Simulation summary

1. C on Si's site near the interface of nitrided SiO2 on the polar faces of 4H-SiC, depth 3.2 Å into 4H-SiC measured from interface 1, the (0001) Si face of 4H-SiC facing nitrided SiO2: TASK (remark: one site in one model; shallow levels aren't counted) most stable defect charge state at the valence-band edge of 4H-SiC 1 e, thermodynamically stable charge state with the Fermi level at the 4H-SiC CBM -1 e